Bi3Al2Te3I2Br7 in Cm, #8 by r2SCAN+D4 → exfoliation energy 22.8 meV/Å²
CaPt3GeB in P6/mmm, #191, nonmagnetic calculation by DFT (r2SCAN) → density 12.10 g/cm³, cohesive energy 5.55 eV/atom, states at Fermi level 0.49 per eV per atom
V3NiH8 in Pm-3m, no spin by DFT (r2SCAN) → formation energy -0.12 eV per atom
Au3Cd3Ga in R3c, #161, nonmagnetic calculation by DFT (r2SCAN) → volume 19.7 Å³ per atom